Calculated properties

* a-InGaZnO (In:Ga:Zn = 2:3:1), O atom (bonded to 1 In and 3 Ga at 1.84 to 2.43 Å), pristine structure from quench run 6: r2SCAN with semicore states (remark: such values missed their lab check; a learned potential made the glass) oxygen-17 quadrupolar coupling C_Q -3.24 MHz
* amorphous InGaO_x (In/Ga = 1/5), O atom (bonded to 3 Ga at 1.82 to 1.89 Å) (the higher in coupling of 2 such), pristine structure from quench run 8: LAK on r2SCAN geometries (remark: such values missed their lab check; a learned potential made the glass) oxygen-17 quadrupolar coupling C_Q 5.70 MHz
* amorphous InGaO_x (In/Ga = 1/2), O atom (bonded to 1 In and 2 Ga; 2.61 Å from the defect) at an O vacancy holding one H (charge -1; as H on metal; the missing O was bonded to 2 In and 2 Ga; nearest metals In at 1.8 Å, Ga at 2.0 Å, In at 2.1 Å, Ga at 2.5 Å and Ga at 3.7 Å): r2SCAN (remark: such values missed their lab check; a learned potential made the glass; metals trap two of the electrons, and in HSE06 such forms are almost never as stable as charge +1) oxygen-17 quadrupolar coupling C_Q 5.48 MHz, electric-field-gradient (EFG) asymmetry η 0.57
* amorphous GaZnO_x (Ga/Zn = 5/1), O atom (bonded to 2 Ga and 1 Zn; 3.76 Å from the defect) at an O vacancy holding one H (charge +1; as H on metal; the missing O was bonded to 3 Ga; nearest metals Ga at 1.8 Å, Ga at 2.1 Å, Ga at 2.9 Å, Ga at 3.1 Å and Ga at 3.7 Å): r2SCAN (remark: such values missed their lab check; a learned potential made the glass; includes a lasting rearrangement of the glass) oxygen-17 quadrupolar coupling C_Q 6.08 MHz, electric-field-gradient (EFG) asymmetry η 0.32
* a-InGaZnO (In:Ga:Zn = 5:1:3), O atom (bonded to 3 In; 3.19 Å from the defect) at an O vacancy (charge 0; the missing O was bonded to 4 In; nearest metals In at 1.8 Å, In at 1.9 Å, In at 1.9 Å, In at 3.6 Å and In at 3.7 Å): LAK on r2SCAN geometries (remark: such values missed their lab check; a learned potential made the glass) oxygen-17 quadrupolar coupling C_Q 4.73 MHz
* amorphous InGaO_x (In/Ga = 1/1), O atom (bonded to 1 In and 2 Ga; 3.55 Å from the defect) at an O vacancy (charge +2; the missing O was bonded to 3 In and 1 Ga; nearest metals In at 2.4 Å, In at 2.5 Å, Ga at 2.7 Å, In at 2.7 Å and Ga at 3.2 Å): LAK on r2SCAN geometries (remark: such values missed their lab check; a learned potential made the glass; the structure isn't a minimum in HSE06) oxygen-17 quadrupolar coupling C_Q 4.73 MHz
* amorphous InZnO_x (In/Zn = 1/3), O atom (bonded to 1 In and 3 Zn; 2.88 Å from the defect) at an O vacancy holding one H (charge +1; as H on metal; the missing O was bonded to 1 In and 3 Zn; nearest metals Zn at 1.8 Å, In at 2.1 Å, Zn at 2.5 Å, Zn at 2.6 Å and Zn at 2.9 Å): HSE06 on r2SCAN geometries (remark: such values missed their lab check; a learned potential made the glass) oxygen-17 quadrupolar coupling C_Q 2.68 MHz
* a-InGaZnO (In:Ga:Zn = 1:3:6), O atom (bonded to 1 In, 2 Ga and 1 Zn; 3.54 Å from the defect) at interstitial H (charge -1; as H on metal; nearest metals Zn at 1.6 Å, Zn at 1.8 Å, Ga at 2.5 Å, Zn at 3.1 Å and In at 3.2 Å): HSE06 on r2SCAN geometries (remark: such values missed their lab check; a learned potential made the glass; usually not the lowest form at this charge) oxygen-17 quadrupolar coupling C_Q -1.51 MHz